First-principles data

Formula, Space group, System, Theory, Computed Eg [eV]
manganese iron cobalt phosphide MnFe3Co4P4, Pm, -, DFT (PBEsol), 0.00
CsRbPdBrCl5, Imm2, -, DFT (PBEsol), 0.94
MoPI, P63mc, "nanosheet, 5-layer", PBE+D3(BJ), 0.00
hafnium zirconium titanium oxide HfZr2TiO8, Pmm2, -, r2SCAN+D3(BJ)-ATM, 2.65